When a Zn atom (in C6H18SbSi2Zn; bonded to Sb, and to O of the surface) of the adsorbed product of the step O-ZnCl* + Sb(SiMe3)3 → O-Zn(Sb(SiMe3)2)* + SiMe3Cl (earlier: ZnCl2 binds at O-H and loses Cl as HCl) on SiO<sub>2</sub>(101) (α-cristobalite, single SiOH: 4.9 nm⁻²) (coverage 0.61 per nm²) is calculated with r2SCAN on r2SCAN+rVV10 geometries (remark: the product may have lower forms; less sure, as electrons probably drifted into a level that the hole pulls down), the Bader atomic charge q(Zn) in the core-hole final state, hole charge counted is 1.19 e and the extra electrons in the adsorbate's Bader volumes with the core hole relative to the ground state (overestimate of charge transfer) is 0.15.

We ran r2SCAN+rVV10//rev-vdW-DF2 on Rh(CH2CHCHCH2)Cp adsorbed on Rh(111) precovered with 10.2 O per nm² (1.57 nm² cell) (remark: the same calculation in rev-vdW-DF2 missed its lab check on clean surfaces; the slab's lower magnetic state isn't used) and found that its formation energy (against Rh(CH2CHCHCH2)Cp(g)) is -2.44 eV and its change in adsorbate binding energy from the clean surface (positive = weakened, negative = strengthened) is 0.85 eV.

When the reaction Al(N(CH3)2)* → Al* + N(CH3)2* on Al-terminated D023-ZrAl3(110) is calculated with rev-vdW-DF2 (remark: this method puts whole depositions too far uphill), the energy change of the surface reaction, each species adsorbed on its own is -0.59 eV.

When Ta substituting for Cu at the Σ5 (210)[001] symmetric tilt grain boundary in fcc Cu (one Ta atom per 0.14 nm² of boundary, pulled along its normal at 0 K with the lateral lattice held, 30-site bicrystal 3.6 Å across at its narrowest with boundaries 12 Å apart, strain counted from the clean bicrystal's length, tension positive) is calculated with DFT (r2SCAN) (remark: not fully relaxed), the normal traction at 29.25% strain is 15.1 GPa and the normal traction at 30% strain is 14.8 GPa.

When an O atom (bonded to 3 In and 1 Ga; 2.88 Å from the defect) at interstitial H (charge -1; as H on metal; nearest metals Zn at 1.6 Å, In at 1.9 Å, Ga at 2.8 Å, In at 2.9 Å and Ga at 3.0 Å) in In-Ga-Zn oxide (amorphous, 4:1:1 metal atomic ratio) is calculated with DFT (r2SCAN) (remark: not checked against measurements; a learned potential made the glass; usually not the lowest form at this charge; includes a lasting rearrangement of the glass; without the cell's charged background, about 0.2 eV higher per unit of positive charge; with the core hole its sign may differ), the ΔE<sub>B</sub>(O 1s, initial state) with respect to the pristine-film O average is 0.54 eV and the defect-induced initial-state shift in the O 1s binding energy of the same atom is 0.08 eV.

We ran r2SCAN+rVV10 on wurtzite-type ZnO containing Ce at 4.17% of cation sites and charge-balancing cation vacancies at 4.17% of cation sites (stress-free, one quasi-random Zn44Ce2O48 cell, uniform polarization reversal through the layered hexagonal structure) (remark: includes an atom's hop to another site) and found that its V<sub>TS</sub> per cation is 22.60 Å3, its transition-state c/a ratio is 1.299 and its calculated bandgap energy (at the transition state) is 1.37 eV.

When an O atom (of a hydroxyl; neighbours Zn at 1.98 Å (which has 5 O), Zn at 2.05 Å (4 O), In at 2.33 Å (6 O); H at 1.002 Å; 1.0 Å from the defect) at interstitial H (charge +1; as a hydroxyl; nearest metals Zn at 2.2 Å, Zn at 2.4 Å, Zn at 2.5 Å, Ga at 2.5 Å and In at 2.7 Å) in amorphous In-Ga-Zn oxide (In:Ga:Zn = 1:1:2) (1 eV broadening, energy scale calibrated to ZnO's measured peak) is calculated with LAK with a full core hole on r2SCAN geometries (remark: such values missed their lab check; a learned potential made the glass), the O K-edge absorption onset at a cross section of 0.25 Mb is 533.71 eV, the center of gravity of the O K-edge absorption from 528 to 548 eV is 539.64 eV, the energy of the 1st of 2 peaks in the oxygen K-edge X-ray absorption spectrum is 536.4 eV and the E<sub>peak</sub> (O K-edge XAS, 2nd of 2 peaks) is 539.5 eV.

When the ligand transfer F* + B(NMe2)3 → NMe2* + BF(NMe2)2, which hands NMe2 to a top Ga atom (originally bonded to 3 F and 2 O) on fluorinated β-Ga2O3(010), with 11.6 F per nm² (1.37 nm² cell) is calculated with RPBE//r2SCAN+rVV10 (remark: r2SCAN+rVV10 missed its lab check on barriers; a lower path may exist; a more strongly bound state lies off this path; the surface is metastable, as it has a lower form), the effective activation energy E<sub>a</sub>,eff (largest uphill climb from any state to a later one, desorption included) is 1.44 eV.

We ran rev-vdW-DF2 on an adlayer of CoCp on Co/Si-terminated CoSi2(110) (1.62 nm² cell) (remark: a forced packing, past saturation) and found that its electron work function at a surface coverage of 4.9 nm⁻² is 4.52 eV and its mean net charge per adsorbate from Bader analysis, coverage 4.9 per nm² is -0.21 e.

When an ordered monolayer of the aminosilane C12H29NSi (O-H* + R-SiMe2(NMe2) → O-SiMe2R* + HNMe2, R = octyl) on hydroxylated monoclinic HfO<sub>2</sub>(-111) with 2.3 terminal and 2.3 bridging OH per nm² (2.29 molecules per nm², 1 per cell) is calculated with optB88-vdW on rev-vdW-DF2 geometries (remark: not checked against measurements), the reaction energy per molecule relative to the uncoated surface and gas-phase molecules (negative = favorable) is -1.85 eV.

When the dissociation of adsorbed SiCl<sub>4</sub> into adsorbed SiCl<sub>3</sub> and Cl on the O-covered, Si-terminated Mo<sub>3</sub>Si(110) surface (8.9 O nm⁻²) (1.35 nm² cell) is calculated with harmonic transition-state theory on RPBE//rev-vdW-DF2 (remark: the layer has a lower arrangement that the search missed; the layer rearranges into a higher form than its reference, and a lower one may exist; the reactant is unbound in this method, so this means little), the base-10 logarithm of the forward reaction rate constant in s⁻¹ at 200 °C is -5.5, the base-10 logarithm of the forward reaction rate constant in s⁻¹ at 300 °C is -2.4 and the base-10 logarithm of the forward reaction rate constant in s⁻¹ at 400 °C is -0.3.

We ran DFT (r2SCAN) on the O-site Cl dopant in a-InGaZnO<sub>4</sub> (270 K/ps quench) (remark: a learned potential made the glass; not checked against measurements) and found that its standard deviation over sites of the Fermi level, counted upwards from the conduction band minimum, at which the ion takes two electrons and parts into a neutral O vacancy and a distant ion (charge +1) is 0.44 eV.

When 4H-SiC (P63mc) with Pb on 6.25% of the C sites (3.0×10²¹ cm⁻³) (periodic array of neutral dopants, site beside 4 Si (hexagonal), at the undoped r2SCAN lattice, site symmetry 3m, no spin-orbit coupling) is calculated with DFT (r2SCAN) (remark: not checked against measurements; the structure may be peculiar to so small a cell; another form is close in energy, and other methods may prefer it; the doped cell is a semimetal), the calculated centre of gravity of the lowest impurity band in the gap above the valence-band edge is 1.25 eV, the calculated low-energy edge of the first impurity band in the forbidden gap, referenced to the valence band edge is 0.87 eV, the calculated upper edge of the lowest in-gap impurity band above the VBM is 1.62 eV, the occupancy of the lowest-energy impurity band lying in the gap is 100 %, the share on Pb of the lowest impurity band in the gap is 32 % and the fraction on the neighbours of Pb of the lowest impurity band in the gap is 22 %.

We ran hybrid DFT (HSE06) on the Al–F complex (Al<sub>Ge</sub>–F<sub>O</sub>) in α-quartz GeO<sub>2</sub> (charge -1, spin 1/2, about C1 symmetry, nucleus: O with 2 Ge at 1.73 to 1.79 Å, 1.79 Å from the atom with the most spin, the lower in isotropic coupling's size of 2 such) (remark: this charge is never the stable one) and found that its ¹⁷O hyperfine coupling (A<sub>xx</sub> + A<sub>yy</sub> + A<sub>zz</sub>)/3 is -61.2 MHz, its ¹⁷O anisotropic HFCC A<sub>aniso</sub> (A∥ = A<sub>iso</sub> + 2A_aniso) is -15.0 MHz, its ¹⁷O nuclear quadrupole coupling e²Qq/h is -7.21 MHz, its nuclear quadrupole coupling asymmetry η is 0.65, its N↑ − N↓ in the atom's Voronoi cell is 0.088 electrons and its s-orbital spin population in the atom's PAW sphere is 0.007 electrons.

We ran rev-vdW-DF2 on the reaction SiF2I2* → SiF2I* + I* on Si/Ti-terminated Ti5Si3(0001) (remark: this method missed its lab check; the program warned about an electronic state; an adsorbate has partly split; it probably has a faster way to split) and found that its E<sub>a</sub> from the adsorbed reactant is 0.15 eV.

When the Hf–Sc complex (Hf<sub>Al</sub>–Sc<sub>Al</sub>) in AlN (charge -1, spin 1, about Cs symmetry, nucleus: N with 3 Al at 1.86 to 1.87 Å, 1 Sc at 2.13 Å and 1 Hf at 2.79 Å, 2.79 Å from the atom with the most spin) is calculated with r2SCAN on HSE06 geometries (remark: in a test radical the isotropic part was over 25% off the all-electron value), the isotropic ¹⁴N hfcc is 3.84 MHz and the axial part b of the ¹⁴N hyperfine interaction (A∥ = a<sub>iso</sub> + 2b) is -0.67 MHz.

When sulfur trapped by the rhodium vacancy in RhAl (#221) is calculated with PBEsol on rescaled r2SCAN geometries (remark: not checked against measurements; the small cell strains the interstitial, raising its energy), the log10 of the vacancy concentration per host atom required to trap 50% of the S at 100 °C is -51.0, the log10 of the vacancy concentration per host atom required to trap 50% of the S at 400 °C is -28.7 and the log10 of the vacancy concentration per host atom required to trap 50% of the S at 800 °C is -18.4.

We ran HISS on Zn on Ga's site next to a vacancy of Ga in wurtzite GaN (P63mc) (net spin 2 μB at charge 0 and 3 μB at charge -1, in a metastable form at charge 0) (remark: the same atoms are lower as another defect; may be a broken-symmetry spin state; the spin is unsure; this method missed its lab check) and found that its (0/1-) thermodynamic transition level above the valence band edge is 1.60 eV and its (0/1-) thermodynamic transition level below the conduction band edge is 2.46 eV.

When an O atom (bonded to 2 In and 2 Zn at 1.96 to 2.20 Å) in amorphous oxide of In and Zn in the atomic ratio 2:1 (defect-free, quenched sample 5) is calculated with r2SCAN with semicore states (remark: such values missed their lab check; a learned potential made the glass; the sign means little, as η is near 1), the ¹⁷O C_Q is 1.92 MHz.

When a Ti-for-Zr substitution in monoclinic ZrO<sub>2</sub> (net spin 0 μB at charge 0 and 1 μB at charge -1) is calculated with hybrid DFT (HSE06) (remark: such energies were too low in their lab check), the vertical photoluminescence energy for electron capture at charge 0 is 0.50 eV and the vertical photoionization energy for electron emission from charge state -1 is 2.58 eV.

We ran PBEsol + non-self-consistent spin-orbit coupling on rescaled r2SCAN geometries on a freestanding nanowire (growth direction [100], diameter 0.48 nm) of OsAl (#221) (4 atoms per repeat, as Al2Os2, 300 K, current along the wire) (remark: not checked against measurements) and found that its ballistic conductance is 4.33 G₀, its area-specific ballistic conductance G<sub>bal</sub>/A is 1.87 ×10¹⁵ S/m², its ballistic G/A as a fraction of the bulk value is 1.54 and its σ/σ<sub>bulk</sub> in the constant relaxation time approximation with τ = τ<sub>bulk</sub> is 1.03.

We ran ωB97M-V//ωB97X-D3(BJ) on gaseous VCl3(NEt2) (name: trichloro(diethylamido)vanadium) and found that its E(anion, optimized) − E(anion, neutral geometry) is -0.52 eV.

When the reaction AlH3(N(CH3)3)* → AlH3* + N(CH3)3* on Al/Co-terminated CoAl(110) precovered with 3.3 PF3 per nm² (0.91 nm² cell) is calculated with harmonic transition-state theory on rev-vdW-DF2 (remark: this method missed its lab check on clean surfaces' barriers; no saddle, and the path may rise further; may be too fast, as any rise to the separated fragments isn't counted), the base-10 logarithm of the forward reaction rate constant in s⁻¹ at 200 °C is 4.2, the base-10 logarithm of the forward reaction rate constant in s⁻¹ at 300 °C is 6.1, the base-10 logarithm of the forward reaction rate constant in s⁻¹ at 400 °C is 7.4 and the log10 γ (reaction probability per gas-phase collision with the surface, no blocking by the layer, 300 °C) is 0.0.

When the C–C complex (C<sub>N</sub>–C<sub>N</sub>) in hexagonal BN (at the measured lattice, charge +1, spin 1/2, about C2v symmetry, nucleus: N with 3 B at 1.42 to 1.46 Å, 2.56 Å from the atom with the most spin) is calculated with hybrid DFT (HSE06), the isotropic ¹⁴N hfcc is 4.54 MHz, the axial part b of the ¹⁴N hyperfine interaction (A∥ = a<sub>iso</sub> + 2b) is 6.68 MHz, the ¹⁴N quadrupole coupling constant e²qQ/h is 1.10 MHz, the nuclear quadrupole coupling asymmetry η is 0.76, the N↑ − N↓ in the atom's Voronoi cell is 0.124 electrons and the s-orbital spin population in the atom's PAW sphere is 0.003 electrons.